{"compound": "Sn4S7O", "space_group": "R3m", "method": "HSE06 hybrid DFT", "excess enthalpy over a mechanical mixture of Fd-3m SnS2 and Fd-3m SnO2 [meV per atom]": 26.00}
{"compound": "SnSO", "space_group": "Imma", "method": "DFT (PBEsol)", "remark": "doubtful: the cell and its end members may not have kept one structure", "excess enthalpy over a mechanical mixture of Fd-3m SnS2 and Fd-3m SnO2 [meV per atom]": 17.26}